bare (110) face of RuAl, C atom (bonded to 3 H and Pt, and to Ru of the surface) of intact adsorbed Pt(MeCp)Me3, surface concentration Γ = 1.00 nm⁻² by r²SCAN ΔSCF on r²SCAN+rVV10 geometries (remark: its lab check passed, but had no case like this; partly dissociated, with a bond stretched by over 18%; at best metastable, as a reacted form is lower) -> core-level C 1s binding energy (from the Fermi level, calibrated to one measured line) 283.81 eV
a-SiO₂ (4.1 OH/nm²), C atom (in a molecule with no bond to the surface; bonded to 3 H and C; one of 2 alike) of intact adsorbed acetylacetone (enol), surface concentration Γ = 0.69 nm⁻² by HSE06 ΔSCF on r²SCAN+rVV10 geometries (remark: its lab check passed, but had no case like this; one small patch, and a learned potential made the glass; the surface is metastable, as it has a lower form) -> core-level C 1s binding energy (from the vacuum level of the adsorbate-free surface, calibrated to one measured line) 290.67 eV
bare m-ZrO₂(1̄11) surface, C atom (in C6H18N3Zr; bonded to 3 H and N; C-N 1.47 Å; one of 5 alike) of reacted Zr(NMe2)4 (split into C6H18N3Zr (on O and Zr) and C2H6N (on Zr)), surface concentration Γ = 0.75 nm⁻² by r²SCAN ΔSCF on r²SCAN+rVV10 geometries (remark: its lab check passed, but had no case like this; other products may be lower) -> core-level C 1s binding energy (from the vacuum level of the adsorbate-free surface, calibrated to one measured line) 290.56 eV
bare Ir(111), C atom (bonded to H and 2 C, and to Ir of the surface; one of 3 alike) of intact adsorbed pyridine, coverage 0.98 per nm² by PBEsol ΔSCF on r²SCAN+rVV10 geometries (remark: its lab check passed, but had no case like this) -> core-level C 1s binding energy (from the Fermi level, calibrated to one measured line) 284.35 eV
uncovered (110) face of molybdenum, C atom (in C8H13Pt; bonded to H and 2 C, and to 3 Mo of the surface; one of 2 alike) of the adsorbed product of the step Pt(MeCp)Me3 → Pt(MeCp)Me2* + Me*, surface concentration Γ = 0.89 nm⁻² by r²SCAN ΔSCF on r²SCAN+rVV10 geometries (remark: its lab check passed, but had no case like this; the product may have lower forms) -> core-level C 1s binding energy (from the Fermi level, calibrated to one measured line) 284.28 eV
p(2×2) asymmetric-dimer reconstruction of clean Si(100), C atom (in CH3; bonded to 3 H, and to Si of the surface) of reacted SiMe3(OMe) (split into C3H9OSi (on Si) and CH3 (on Si)), surface concentration Γ = 0.85 nm⁻² by HSE06 ΔSCF on r²SCAN+rVV10 geometries (remark: its lab check passed, but had no case like this; other products may be lower) -> core-level C 1s binding energy (from the vacuum level of the adsorbate-free surface, calibrated to one measured line) 288.85 eV
uncovered (0001) face of ruthenium, C atom (in CH3; bonded to 3 H, and to 3 Ru of the surface) of reacted Pt(MeCp)Me3 (split into C2H6Pt (on Ru), C6H7 (on Ru) and CH3 (on Ru)), surface concentration Γ = 0.99 nm⁻² by RPBE ΔSCF on r²SCAN+rVV10 geometries (remark: its lab check passed, but had no case like this; other products may be lower) -> core-level C 1s binding energy (from the Fermi level, calibrated to one measured line) 284.27 eV
hydroxylated monoclinic HfO₂(1̄11) surface (2.3 terminal OH/nm², 2.3 bridging OH/nm²), C atom (bonded to 3 H and N; one of 3 alike) of intact adsorbed NMe3, surface concentration Γ = 0.76 nm⁻² by PBEsol ΔSCF on r²SCAN+rVV10 geometries (remark: its lab check passed, but had no case like this) -> core-level C 1s binding energy (from the vacuum level of the adsorbate-free surface, calibrated to one measured line) 290.43 eV
uncovered (111) face of copper, C atom (bonded to H and 2 C; one of 3 alike) of intact adsorbed benzaldehyde, surface concentration Γ = 1.14 nm⁻² by r²SCAN ΔSCF on r²SCAN+rVV10 geometries (remark: its lab check passed, but had no case like this) -> core-level C 1s binding energy (from the Fermi level, calibrated to one measured line) 284.30 eV
gaseous bis(1-dimethylamino-2-methyl-2-propoxo)tin (Sn(dmamp)2), C atom (bonded to O and 3 C; one of 2 alike), in the isolated-molecule limit by RPBE ΔSCF on r²SCAN+rVV10 geometries -> core-level C 1s binding energy (from the vacuum level, calibrated to one measured line) 291.05 eV, core-level C 1s binding-energy shift (relative to C bonded to 4 H in gaseous CH4) 0.21 eV
a-Si₃N₄ with 4.3 NH₂ sites and 4.3 NH sites per nm² of surface, C atom (in C9H10O2Ru; bonded to O and Ru) of reacted RuCpEt(CO)2 (inserted into a surface Si-N bond), surface concentration Γ = 0.86 nm⁻² by HSE06 ΔSCF on r²SCAN+rVV10 geometries (remark: its lab check passed, but had no case like this; one small patch, and a learned potential made the glass; the surface is metastable, as it has a lower form; other products may be lower) -> core-level C 1s binding energy (from the vacuum level of the adsorbate-free surface, calibrated to one measured line) 290.46 eV
gaseous N,N-dimethylpropylamine (NMe2Pr), C atom (bonded to 2 H and 2 C), in the isolated-molecule limit by PBEsol ΔSCF on r²SCAN+rVV10 geometries -> core-level C 1s binding energy (from the vacuum level, calibrated to one measured line) 290.53 eV, core-level C 1s binding-energy shift (relative to C bonded to 4 H in gaseous CH4) -0.31 eV